Q: What does HSE12s give for the (100) surface of Cd3Zn2Se2Te3 (space group Imm2) (8.7 Å film)?
A: The conduction band minimum below the vacuum level is 3.6 eV.